1. Cs4Ta7Se14 (P6_3/m): r²SCAN formation energy from the elements -1.06 eV per atom
2. Pb3Bi4Te6 (R-3m): r2SCAN+rVV10 formation energy from the elements -0.33 eV per atom
3. GdMgZn2N16H32Cl8 (C2/m): r2SCAN+rVV10 formation energy from the elements -0.55 eV per atom
4. CaTh(AsO4)2 (I-4m2): r²SCAN formation energy from the elements -2.55 eV per atom